Simulation summary

| Formula | Symmetry | Case | Theory | Remark | Result |
|---|---|---|---|---|---|
| MnOsPtGa | R3m | +4.5% uniaxial strain along [0001] | DFT-PBE | - | density of states within about 0.4 eV of the Fermi level 0.603 states/eV per atom; largest spin moment on one atom 3.463 μB; energy relative to the unstrained cell 21.92 meV/atom; uniaxial stress, positive in tension 10.33 GPa |
| Cr2PBr2I | Pmm2 | spins alternating (110) planes | rev-vdW-DF2 | - | density of states within about 0.4 eV of the Fermi level 0.536 states/eV per atom; largest spin moment on one atom 2.954 μB; energy relative to the ferromagnetic start 166.1 meV per Cr atom |
| delta-molybdenum mononitride | P6_3mc | - | DFT (LDA) | - | density of states within about 0.4 eV of the Fermi level 0.392 states/eV per atom |
| ZrTi3Mo4Si8 | C2 | -2.25% uniaxial strain along [100], other dimensions held | DFT-PBE | - | density of states within about 0.4 eV of the Fermi level 0.591 states/eV per atom |
| ZrCo6Ge6 | P6/mmm | - | PW91 | - | density of states within about 0.4 eV of the Fermi level 0.757 states/eV per atom |
| TaTi3Se8 | P-3m1 | - | PBE+D3(BJ) | - | density of states within about 0.4 eV of the Fermi level 0.378 states/eV per atom |
| NiSb3 | Im-3 | - | DFT-r2SCAN | - | density of states within about 0.4 eV of the Fermi level 0.477 states/eV per atom |
| TaNb3Co8 | R3m | +0.8% uniaxial strain along [0001] | DFT-PBE | - | density of states within about 0.4 eV of the Fermi level 1.560 states/eV per atom; spin polarisation near the Fermi level -5.71 %; largest spin moment on one atom 0.255 μB; energy relative to the unstrained cell 0.741 meV/atom; uniaxial stress, positive in tension 2.633 GPa |
| Ni2PAsS2 | P21 | +1% biaxial strain in the (001) plane | DFT-PBE | - | density of states within about 0.4 eV of the Fermi level 0.512 states/eV per atom; energy relative to the unstrained cell 2.027 meV/atom; mean in-plane stress, positive in tension 2.197 GPa |
| La5Si3 | I4/mcm | +1.2% shear strain between [100] and [001] | DFT-PBEsol | - | density of states within about 0.4 eV of the Fermi level 0.951 states/eV per atom; energy relative to the unstrained cell 0.363 meV/atom; shear stress 0.372 GPa |
| TiMoCo4 | R-3m | - | DFT-PBEsol | - | density of states within about 0.4 eV of the Fermi level 1.512 states/eV per atom; spin polarisation near the Fermi level -11.04 %; largest spin moment on one atom 0.503 μB |
| W3ReS2Se6 | P3m1 | - | PBE+D3(BJ) | - | density of states within about 0.4 eV of the Fermi level 0.246 states/eV per atom |
| CoZnO2 | P3m1 | P3m1 order with 50% unlike pairs | DFT-PBEsol | doubtful | density of states within about 0.4 eV of the Fermi level 0.510 states/eV per atom; spin polarisation near the Fermi level -84.80 %; energy relative to the P3m1 order with 33% unlike pairs 8.983 meV/atom |
| RuPdSi4 | R-3m | -1% biaxial strain in the (0001) plane | DFT-PBE | - | density of states within about 0.4 eV of the Fermi level 0.340 states/eV per atom; energy relative to the unstrained cell 1.888 meV/atom; mean in-plane stress, positive in tension -1.908 GPa |
| Pb3C2Ge | P3m1 | - | DFT-PBE | - | density of states within about 0.4 eV of the Fermi level 0.237 states/eV per atom |
| W3NbS4Te4 | Pm | - | rev-vdW-DF2 | - | density of states within about 0.4 eV of the Fermi level 0.357 states/eV per atom |